[HSE06] tetragonal Tl2SeI4 (101) in I4/mmm, 5.9 Å thick film: E_surf = 0.04 J m-2
[r2SCAN] tetragonal EuRhAl4Si2 in P4/mmm: electronic DOS in a window of about ±0.4 eV centered on the Fermi energy = 0.439 states/eV per atom, spin polarization near the Fermi level = 49.41 %, maximum atom-resolved spin moment = 6.459 Bohr magnetons
[r2SCAN] orthorhombic Ta2W in Cmcm: V/N = 17.2 Å³/atom
[r2SCAN] rhombohedral Mg2FeCo3 in R-3m, Zn_Co defect, 1-in-12 replacement (remark: doubtful: it includes the strain energy of another functional's geometry): substitution energy E_sub = -0.06 eV
[BEEF-vdW] tetragonal MgNbPd6 in P4/mmm, neutral Mg_Nb defect, simulation box of 32 atoms: electronic DOS in a window of about ±0.4 eV centered on the Fermi energy = 0.679 states/eV per atom
[r2SCAN] tetragonal ordered Sc0.2Al0.8N in I-4m2, Sr_Sc defect, 1-in-5 replacement: cell spin magnetic moment = 1 Bohr magnetons, maximum atom-resolved spin moment = 0.142 Bohr magnetons
[HSE06] tetragonal Fe2Co (110) in I4/mmm, 7.9 Å thick film (remark: doubtful: the cells may be in different spin or electronic states, so their differences needn't come from the stated change): net magnetization = 2.62 Bohr magnetons per atom
[r2SCAN] tetragonal HfRuPdGa (100) in I-4m2, 4.2 Å thick film: electronic DOS in a window of about ±0.2 eV centered on the Fermi energy = 0.609 states/eV per atom
[r2SCAN] cubic ordered PtSe0.75S0.25 in Pm-3m: formation energy from the elements = -0.05 eV per atom
[HISS] Sr2RuAgO6 in R3: computed largest gap near EF = 1.611 eV, computed ε(lowest unoccupied) − ε(highest occupied) = 1.611 eV, maximum atom-resolved spin moment = 1.714 Bohr magnetons
[PET-MAD-S 1.6 (machine-learned potential)] monoclinic V8Mo3 in C2/m (remark: without LO-TO splitting): highest phonon wavenumber at q = 0 (without LO–TO splitting) = 269 cm^-1
[PBEsol+U] tetragonal K2UO4 in I4/mmm, neutral V_K defect, simulation box of 35 atoms: computed largest gap near EF = 2.815 eV, computed ε(lowest unoccupied) − ε(highest occupied) = 0.000 eV
[PBEsol] tetragonal MnCo4Ge6 in I-42m: bulk modulus = 149 GPa
[EAM (force field)] Co5CuAl6 in Cmmm, (010) surface, 6.1 Å film: E_surf = 1.38 J m-2
[PBEsol] Zn4STe3 in P3m1, Au substituting for Zn (site 4 of 4), 1 in 16: substitution energy E_sub = 1.19 eV
[HSE06] cubic ZrIr2Zn in Fm-3m (remark: doubtful: it includes the strain energy of another functional's geometry): formation energy from the elements = -0.84 eV per atom